[optB88-vdW//r2SCAN+rVV10] Ru(0001), with a full layer of H in fcc hollows, reaction Hf(MeCp)2Me(OMe) → C14H19HfO* + H* (by C-H scission; Hf(MeCp)2Me(OMe) = methoxo(methyl)bis(methylcyclopentadienyl)hafnium), 1.01 nm² cell (remark: r2SCAN+rVV10 missed its lab check on barriers): transition-state energy relative to the separated reactants = 0.70 eV
[transition-state theory on HSE06-D3(BJ)//r2SCAN+rVV10] amorphous SiO2 surface with an OH density of 4.1 nm⁻², reaction O-H* + Ru(tmm)(CO)3 → O-Ru(CO)3(tmm·H)* (Ru(tmm)(CO)3 = tricarbonyl(trimethylenemethane)ruthenium) at a full inhibitor layer of (dimethylamino)dimethyl(octyl)silane (bound by SiMe2(nOct)(NMe2) + H* → SiC10H23* + C2H7N; 2.8 per nm²), less one molecule per cell,, 1.45 nm² supercell, gas pressure 10 Pa (remark: not checked against measurements; one patch of a glass that a learned potential made; the reference layer relaxed to a lower form; the slab has a lower form; with estimated vibrations): Arrhenius Ea of the reaction from the adsorbed state at 250 °C = 1.62 eV, log10 of the first-order rate constant for reaction of the adsorbed species, in s⁻¹, at 250 °C = -3.6, log10 of the reverse rate constant in s⁻¹ at 250 °C = 0.2, log10(forward TOF / s⁻¹) at 250 °C, without the back reaction = -11.7
[ωB97M-V//r2SCAN+rVV10] amorphous HfO2 surface with an OH density of 6.7 nm⁻², reaction C6H15Si* + H2O → C6H16OSi + H* at a full inhibitor layer of butyl(dimethylamino)dimethylsilane (bound by SiMe2(nBu)(NMe2) + H* → SiC6H15* + C2H7N; 2.5 per nm²), surface cell area 1.19 nm² (remark: r2SCAN+rVV10 missed its lab check on layers' densities and losses; one patch of a glass that a learned potential made; the saddle may be that of another motion): activation energy from the adsorbed state = 1.20 eV, transition-state energy relative to the separated reactants = 0.15 eV
[r2SCAN+rVV10] pristine Cu(111), reaction Hf(OiPr)4 → Hf(OiPr)3* + OiPr* (Hf(OiPr)4 = tetraisopropoxohafnium) at a full inhibitor layer of acetic acid (bound by AcOH → C2H3O2* + ½ H2; 6.7 per nm²), surface cell area 1.48 nm² (remark: not checked against measurements; a higher saddle may lie on the way; a surface atom is drawn up, over an unknown barrier; from a constrained structure, not a true saddle; the inhibitors move aside, over an unknown barrier): transition-state energy relative to the separated reactants = 1.84 eV, activation energy from the adsorbed state = 2.67 eV, ΔE‡ shift of the TS level by the inhibitor (inhibited − uninhibited, best site on each) = 3.29 eV
[r2SCAN+rVV10] clean (100)-oriented TiN surface, reaction RuCpEt(CO)2 → Ru(C5H5)Et(CO)* + CO* (RuCpEt(CO)2 = dicarbonyl(cyclopentadienyl)(ethyl)ruthenium) at a full inhibitor layer of butanethiol (bound by BuSH → C4H9S* + ½ H2; 5.6 per nm²), less one molecule per cell,, surface cell area 1.78 nm² (remark: not checked against measurements; the inhibitors move aside, over an unknown barrier; the reference layer relaxed to a lower form): reaction energy before product desorption, relative to the separated reactants = 1.72 eV
[transition-state theory on r2SCAN+rVV10] pristine W(110), reaction Zr(NMe2)4 → Zr(NMe2)3* + NMe2* (Zr(NMe2)4 = tetrakis(dimethylamido)zirconium) at a full inhibitor layer of aniline (bound by aniline → C6H6N* + ½ H2; 2.7 per nm²), 1.48 nm² supercell, gas pressure 10 Pa (remark: not checked against measurements; an unconfirmed saddle; with estimated vibrations): lg(A/s⁻¹) for the forward reaction of the adsorbed reactant, T = 250 °C = 8.4, log10 of the first-order rate constant for reaction of the adsorbed species, in s⁻¹, at 250 °C = -10.8